Simulation summary

When In3Al2P3As2 (R3m) is calculated with BLYP, the volume is 26.5 Å³ per atom.
When Na2CrSnI6 (R3, rhombohedral) is calculated with r2SCAN, the volume is 36.9 Å³ per atom.
When Bi3SbS4Br4 (P1) is calculated with PET-OMAD-S+D3(BJ) (machine-learned potential), the volume is 25.1 Å³ per atom.
We ran PBEsol on Li4HF3 (Pm-3m) and found that its volume is 8.1 Å³ per atom.
We ran SevenNet-l3i5 (machine-learned potential) on Hf2NbCN2 (Imm2, orthorhombic) and found that its volume is 11.7 Å³ per atom.
When Ge3Si5 (R3m) is calculated with GFN1-xTB (tight binding), the volume is 22.8 Å³ per atom.
When Mg3ZnO4 (C2/m, monoclinic) (ε_biax = +0.8% in the (010) plane) is calculated with PET-OMat-S (machine-learned potential), the volume is 9.9 Å³ per atom.
When Y2CuZn (P4/mmm) is calculated with rMS-RPBEl, the volume is 22.1 Å³ per atom.
When VIr2Zn (P4/mmm, tetragonal) (ε_biax = -2% in the (001) plane) is calculated with PBEsol, the volume is 13.4 Å³ per atom.
When Cu2VS4 (P-42m, tetragonal) is calculated with rVV10, the volume is 21.0 Å³ per atom.
We ran r2SCAN on Ti3Co2Ir3 (P-62m) and found that its volume is 13.7 Å³ per atom.
When TeSe2 (R-3m, rhombohedral) (uniaxially strained by +0.5% along [1-100]) is calculated with optPBE-vdW, the volume is 29.6 Å³ per atom.